formula, space group, case, method, result
Rb2CaSnO4, "Pbcm, No. 57", -, "G0W0 from r2SCAN, before the exciton", calculated fundamental gap from G0W0 without electron–hole interaction 5.05 eV
Th2CAs, "I-42d, No. 122", (213)-oriented surface, r2SCAN+rVV10, surface energy per unit area 1.47 J m⁻²
Co6GeB2, "Immm, No. 71", -, r2SCAN meta-GGA, volume 9.6 A^3/atom
AuTaWO6, "C2221, No. 20", -, r2SCAN+U, volume 13.7 A^3/atom